First-principles data

A neutral Pd-on-Sb antisite (5-fold site) in La$_2$Pd$_4$BiSb$_3$ (#115) (30 atoms per supercell, pure elements as reference) was studied in GGA-PBEsol, where its defect formation enthalpy ΔH$_f$ equals 2.19 eV.
Substitutional Pd on the Au site in Ba$_2$AuAg$_3$Sn$_4$ (#115) (1 out of 4) was studied in HSE06 (remark: doubtful), where its ΔE$_{sub}$ equals -0.57 eV.
Substitutional S on the O site in Na$_3$WO$_4$Cl (#129) (1 out of 16) was studied in HSE06, where its calculated maximum gap around the Fermi energy equals 4.996 eV and its calculated occupied-unoccupied gap equals 4.996 eV.
Within GGA-PBEsol, HfTiV$_2$N$_4$ (#160) is found to have a stiffness matrix element C33 of 497.5 GPa, a stiffness matrix element C44 of 209.9 GPa, a VRH Poisson's ratio of 0.262, an isotropic aggregate V$_P$ of 7.940 km s⁻¹, an isotropic aggregate V$_S$ of 4.511 km s⁻¹ and an elastic Debye temperature θ$_D$ of 707.3 K.
Within HSE06, La$_2$PdAu$_3$Ge$_4$ (#21) is found to have a mean density of states in a window of roughly ±0.4 eV centred on E$_F$ of 0.331 states/eV per atom.
Within PBEsol+D3, a 2D form of ordered In$_{0.5}$Ga$_{0.5}$Te (#156) (2L) is found to have a calculated direct band gap of 0.919 eV.
Substitutional In on the Nb site in rhombohedral KNbO$_3$ (1 out of 7) was studied in r2SCAN-L (remark: doubtful: it includes the strain energy of another functional's geometry), where its ΔE$_{sub}$ equals 7.61 eV.
Within BEEF-vdW, a thin (10$\bar{1}$0)-oriented layer of MgNi$_2$In (thickness t ≈ 11 Å (ordered-cell indices)) is found to have a calculated band gap of 0.00 eV.
the (110) TiMnRhCo surface (#216) (film thickness 6.3 Å) was studied in AM05, where its mean density of states in a window of roughly ±0.2 eV centred on E$_F$ equals 0.818 states/eV per atom, its spin polarization ratio near the Fermi energy equals 4.63 % and its largest atomic spin magnetic moment equals 3.799 μ_B.
the (001) Mg$_2$CuAs$_2$O$_8$ surface (#2) (film thickness 6.2 Å) was studied in HSE06, where its γ$_{surf}$ equals 0.39 J m-2.
Within GGA-PBEsol, the (100) CaBe2Ge2-type CeNi$_2$As$_2$ surface (film thickness 4.2 Å) is found to have a γ$_{surf}$ of 1.08 J m-2.
Within r²SCAN, substitutional Ca on the K site (site 1 of 2) in KSe (#189) (1 out of 18) is found to have a lattice parameter a of 8.857 Å, a c of 5.963 Å, a mean distance between the dopant and its 6 nearest neighbours of 2.990 Å and a ΔV/V (per-atom volumes) of -2.654 %.
Fe$_5$CoRh$_2$ (#139) was studied in TM, where its magnetic moment per atom equals 2.26 μB per atom.
A neutral Ga-on-Ir antisite (site 3 of 3) in Ca$_2$Ir$_4$ZnGa$_3$ (#115) (30 atoms per supercell) was studied in r²SCAN, where its mean density of states in a window of roughly ±0.4 eV centred on E$_F$ equals 0.418 states/eV per atom.
A neutral Al vacancy in La$_6$YAl (#123) (32 atoms per supercell, pure elements as reference) was studied in vdW-DF2 (remark: doubtful: it includes the strain energy of another functional's geometry), where its defect formation enthalpy ΔH$_f$ equals 2.18 eV.
Substitutional Al on the vanadium site (4-fold site) in Sc$_2$VO$_5$ (#82) (1 out of 5) was studied in HSE06 (remark: doubtful), where its calculated maximum gap around the Fermi energy equals 2.036 eV.
Within HISS, the (001) Ti$_2$GeO$_6$ surface (#136) (film thickness 4.4 Å) is found to have an electron affinity of 2.93 eV.
A neutral Sc vacancy (8-fold site) in Sc$_4$PdAg$_3$ (#123) (32 atoms per supercell) was studied in r2SCAN+D3(BJ), where its mean density of states in a window of roughly ±0.4 eV centred on E$_F$ equals 0.796 states/eV per atom.
A neutral native O interstitial in BaOsTeO$_6$ (#149) (27 atoms per supercell, pure elements as reference) was studied in HSE06 (remark: doubtful: it includes the strain energy of another functional's geometry), where its defect formation enthalpy ΔH$_f$ equals 2.06 eV.
Within GGA-PBEsol, Ba5Mg (P4/mmm) is found to have a mean density of states in a window of roughly ±0.2 eV centred on E$_F$ of 1.679 states/eV per atom, a Hill shear modulus of 6.33 GPa, an E$_{Hill}$ of 15.55 GPa, a stiffness matrix element C11 of 20.10 GPa, a stiffness matrix element C12 of 2.94 GPa and a stiffness matrix element C13 of 7.59 GPa.
the (100) Co$_4$Pt$_4$Ni surface (#139) (film thickness 7.9 Å) was studied in PBEsol+SOC, where its mean density of states in a window of roughly ±0.2 eV centred on E$_F$ equals 1.216 states/eV per atom, its largest atomic spin magnetic moment equals 1.973 μ_B and its largest magnitude of the atomic orbital moment μ$_L$ equals 0.119 μ_B.
Within MS0, Sn$_3$Ge$_7$Si$_2$ (#8) (remark: doubtful: the average over energy may be far from the value at the Fermi level itself, and can even change the other way) is found to have a mean density of states in a window of roughly ±0.4 eV centred on E$_F$ of 0.027 states/eV per atom.
Within r2SCAN+SOC, La$_2$Ir (#164) is found to have an average volume per atom of 35.7 Å^3/atom.
Within GGA-PBEsol, AgBi2SbTe4 (I4/mmm) is found to have a mean density of states in a window of roughly ±0.4 eV centred on E$_F$ of 0.478 states/eV per atom and a maximum phonon frequency at Γ (simulation cell) of 125.4 cm⁻¹.
Zr$_4$AuGa (#124) was studied in GGA-PBEsol (remark: without LO-TO splitting), where its highest phonon wavenumber at q = 0 (without LO–TO splitting) equals 228 cm⁻¹.
A 2D form of Nb$_2$Te (#129) (2L) was studied in vdW-DF3-opt1, where its mean density of states in a window of roughly ±0.2 eV centred on E$_F$ equals 0.749 states/eV per atom.
Within LDA, the (10$\bar{1}$0) NiRhF$_6$ surface (#148) (film thickness 5.7 Å) is found to have a magnetic moment per atom of 0.37 μB per atom.
Within GGA-PBEsol, the (11$\bar{2}$0) MoZnInF$_6$ surface (#149) (film thickness 11.0 Å) is found to have an electron affinity of 3.69 eV.
La2Rh2Pd (P4/mbm) was studied in r²SCAN, where its mean density of states in a window of roughly ±0.2 eV centred on E$_F$ equals 0.423 states/eV per atom.
Within LDA, the (001) Te surface (#221) (film thickness 6.5 Å) is found to have a γ$_{surf}$ of 0.35 J m-2.
A 2D form of TlHCl$_2$ (#11) (1-layer-thick film) was studied in HISS+SOC, where its calculated band gap equals 4.28 eV.
The (010) surface of In8GaBi2 (Immm) (8.0 Å film) was studied in r²SCAN, where its γ$_{surf}$ equals 0.34 J m-2.